First-principles data

1. fcc Co, (111) surface plane, 16.0 Å slab: DFT-PBEsol electronic density of states near the Fermi level (within about 0.2 eV) 1.024 states/eV per atom, spin polarization ratio near the Fermi energy -70.14 %, largest atomic spin magnetic moment 1.706 μ_B
2. TiIrO4 in Cmmm, (010) surface, 9.7 Å film: DFT-r2SCAN electronic density of states near the Fermi level (within about 0.2 eV) 0.456 states/eV per atom